Simulation summary

DFT (r2SCAN) gives Fe6GeLa12 (Im-3) a shear modulus of 11.1 GPa, a Young's modulus of 30.1 GPa, a Poisson ratio of 0.36, a density of 6.43 g/cm³, a hydrostatic bulk modulus of 35.6 GPa and a universal anisotropy index of 0.51. DFT (r2SCAN) predicts that Rh5Sc6Zn (Immm) has a shear modulus of 49.8 GPa, a Young's modulus of 133 GPa, a Poisson ratio of 0.34, a density of 6.98 g/cm³, a hydrostatic bulk modulus of 135 GPa and a universal anisotropy index of 0.12. DFT (r2SCAN) gives KTP-type thallium titanyl phosphate a shear modulus of 53.1 GPa, a Young's modulus of 133 GPa, a Poisson ratio of 0.25, a density of 5.42 g/cm³, a hydrostatic bulk modulus of 89.6 GPa and a universal anisotropy index of 0.06. When it is measured, the density is 5.41 g/cm³ (single crystal). DFT (r2SCAN) gives Al2La3Zn (P4/mmm) a shear modulus of 27.7 GPa, a Young's modulus of 70.0 GPa, a Poisson ratio of 0.26, a density of 5.43 g/cm³, a hydrostatic bulk modulus of 49.2 GPa and a universal anisotropy index of 1.5. DFT (r2SCAN) gives clathrate-I Au3Ba4Ge20 a shear modulus of 30.3 GPa, a Young's modulus of 78.9 GPa, a Poisson ratio of 0.30, a density of 6.76 g/cm³, a hydrostatic bulk modulus of 65.9 GPa and a universal anisotropy index of 0.15. Experiment gives it a Young's modulus of 70 GPa (298 K, resonant ultrasound spectroscopy) and a Poisson's ratio of 0.26 (298 K, resonant ultrasound spectroscopy). DFT (r2SCAN) gives CoNb2Rh (P4/mmm) a shear modulus of 62.4 GPa, a Young's modulus of 170 GPa, a Poisson ratio of 0.36, a density of 9.59 g/cm³, a hydrostatic bulk modulus of 200 GPa and a universal anisotropy index of 1.1. DFT (r2SCAN) gives AcB2F10H (P2_1/m) a shear modulus of 13.9 GPa, a Young's modulus of 36.2 GPa, a Poisson ratio of 0.31, a density of 3.86 g/cm³, a hydrostatic bulk modulus of 30.3 GPa and a universal anisotropy index of 2.2. DFT (r2SCAN) gives Cu4InMg (F-43m) a shear modulus of 37.8 GPa, a Young's modulus of 102 GPa, a Poisson ratio of 0.35, a density of 7.66 g/cm³, a hydrostatic bulk modulus of 114 GPa and a universal anisotropy index of 0.33. r2SCAN+rVV10 predicts that As2SnTe4 (R-3m) has a shear modulus of 24.5 GPa, a Young's modulus of 59.9 GPa, a Poisson ratio of 0.22, a density of 6.35 g/cm³, a hydrostatic bulk modulus of 32.0 GPa and a universal anisotropy index of 2.2. DFT (r2SCAN) predicts that Ge2PdRh (Pmc2_1) has a shear modulus of 60.2 GPa, a Young's modulus of 160 GPa, a Poisson ratio of 0.33, a density of 9.44 g/cm³, a hydrostatic bulk modulus of 151 GPa and a universal anisotropy index of 2.1. DFT (r2SCAN) gives Ga4IrLa2Zn3 (P-4m2) a shear modulus of 37.9 GPa, a Young's modulus of 99.6 GPa, a Poisson ratio of 0.32, a density of 8.14 g/cm³, a hydrostatic bulk modulus of 89.6 GPa and a universal anisotropy index of 0.51. DFT (r2SCAN) predicts that PdCr6S8 (R-3) has a shear modulus of 28.3 GPa, a Young's modulus of 72.0 GPa, a Poisson ratio of 0.27, a density of 4.17 g/cm³, a hydrostatic bulk modulus of 49.2 GPa and a universal anisotropy index of 2.1. r2SCAN+rVV10 gives Te3Y4 (I-43d) a shear modulus of 37.5 GPa, a Young's modulus of 96.2 GPa, a Poisson ratio of 0.28, a density of 6.53 g/cm³, a hydrostatic bulk modulus of 73.8 GPa and a universal anisotropy index of 0.94. DFT (r2SCAN) predicts that Ga2Mg8Zn (C2/m) has a shear modulus of 20.3 GPa, a Young's modulus of 53.1 GPa, a Poisson ratio of 0.31, a density of 2.98 g/cm³, a hydrostatic bulk modulus of 46.1 GPa and a universal anisotropy index of 1.1. DFT (r2SCAN) gives AsPt5Zn (P4/mmm) a shear modulus of 73.0 GPa, a Young's modulus of 197 GPa, a Poisson ratio of 0.35, a density of 16.9 g/cm³, a hydrostatic bulk modulus of 214 GPa and a universal anisotropy index of 0.38. DFT (r2SCAN) predicts that AlCa2Pt2Sn3 (Cm) has a shear modulus of 39.5 GPa, a Young's modulus of 100 GPa, a Poisson ratio of 0.27, a density of 8.07 g/cm³, a hydrostatic bulk modulus of 66.0 GPa and a universal anisotropy index of 1.0. DFT (r2SCAN) predicts that CaAg3Al2 (P6/mmm) has a shear modulus of 40.8 GPa, a Young's modulus of 105 GPa, a Poisson ratio of 0.28, a density of 5.87 g/cm³, a hydrostatic bulk modulus of 80.6 GPa and a universal anisotropy index of 0.07. DFT (r2SCAN) gives CoHf3Rh2 (P4/mmm) a shear modulus of 57.1 GPa, a Young's modulus of 155 GPa, a Poisson ratio of 0.35, a density of 13.2 g/cm³, a hydrostatic bulk modulus of 176 GPa and a universal anisotropy index of 0.55. r2SCAN+U predicts that CrHoO6Te (P-31c) has a shear modulus of 83.9 GPa, a Young's modulus of 216 GPa, a Poisson ratio of 0.29, a density of 6.69 g/cm³, a hydrostatic bulk modulus of 163 GPa and a universal anisotropy index of 0.46. DFT (r2SCAN) gives Zr2CuAl8 (P4/mmm) a shear modulus of 60.1 GPa, a Young's modulus of 152 GPa, a Poisson ratio of 0.26, a density of 4.16 g/cm³, a hydrostatic bulk modulus of 106 GPa and a universal anisotropy index of 0.46. r2SCAN+rVV10 gives Ba2Ni2Rh (R-3m) a shear modulus of 11.8 GPa, a Young's modulus of 31.7 GPa, a Poisson ratio of 0.35, a density of 5.83 g/cm³, a hydrostatic bulk modulus of 27.7 GPa and a universal anisotropy index of 45. DFT (r2SCAN) gives S2Ta3 (Aem2) a shear modulus of 76.1 GPa, a Young's modulus of 191 GPa, a Poisson ratio of 0.25, a density of 11 g/cm³, a hydrostatic bulk modulus of 126 GPa and a universal anisotropy index of 0.17. DFT (r2SCAN) gives LaRhYZn (F-43m) a shear modulus of 22.9 GPa, a Young's modulus of 62.5 GPa, a Poisson ratio of 0.37, a density of 7.19 g/cm³, a hydrostatic bulk modulus of 78.0 GPa and a universal anisotropy index of 0.17. DFT (r2SCAN) predicts that AuCu5 (P-62m) has a shear modulus of 43.0 GPa, a Young's modulus of 118 GPa, a Poisson ratio of 0.38, a density of 11.3 g/cm³, a hydrostatic bulk modulus of 159 GPa and a universal anisotropy index of 0.33. DFT (r2SCAN) predicts that InZn (P6_3/mmc) has a shear modulus of 20.3 GPa, a Young's modulus of 54.2 GPa, a Poisson ratio of 0.34, a density of 7.10 g/cm³, a hydrostatic bulk modulus of 55.0 GPa and a universal anisotropy index of 3.0. DFT (r2SCAN) predicts that LaMnN2 (Pmmn) has a shear modulus of 93.3 GPa, a Young's modulus of 235 GPa, a Poisson ratio of 0.26, a density of 6.86 g/cm³, a hydrostatic bulk modulus of 160 GPa and a universal anisotropy index of 0.40. DFT (r2SCAN) predicts that ordered Zr1.5Ti0.5Rh (P4mm) has a shear modulus of 55.4 GPa, a Young's modulus of 148 GPa, a Poisson ratio of 0.33, a density of 7.99 g/cm³, a hydrostatic bulk modulus of 146 GPa and a universal anisotropy index of 0.15. DFT (r2SCAN) predicts that Co4Ga11Zn (P2/m) has a shear modulus of 67.0 GPa, a Young's modulus of 168 GPa, a Poisson ratio of 0.25, a density of 7.28 g/cm³, a hydrostatic bulk modulus of 113 GPa and a universal anisotropy index of 0.43. DFT (r2SCAN) gives LaMg9Zn3 (C2/m) a shear modulus of 37.1 GPa, a Young's modulus of 88.5 GPa, a Poisson ratio of 0.19, a density of 3.33 g/cm³, a hydrostatic bulk modulus of 47.9 GPa and a universal anisotropy index of 0.14. r2SCAN+rVV10 predicts that KPrS2 (R-3m) has a shear modulus of 28.2 GPa, a Young's modulus of 69.7 GPa, a Poisson ratio of 0.24, a density of 3.63 g/cm³, a hydrostatic bulk modulus of 43.6 GPa and a universal anisotropy index of 0.55. DFT (r2SCAN) predicts that MgNiTi (P4/nmm) has a shear modulus of 43.1 GPa, a Young's modulus of 110 GPa, a Poisson ratio of 0.27, a density of 4.62 g/cm³, a hydrostatic bulk modulus of 78.5 GPa and a universal anisotropy index of 0.99. DFT (r2SCAN) gives FePdV6 (Pm-3) a shear modulus of 102 GPa, a Young's modulus of 261 GPa, a Poisson ratio of 0.28, a density of 7.41 g/cm³, a hydrostatic bulk modulus of 199 GPa and a universal anisotropy index of 0.41.